Computed values

When Li_Sr in cubic strontium titanium oxide (Pm3̄m) is calculated with HSE, the lithium displacement from the lattice site in the +1 charge state is 0.83 Å.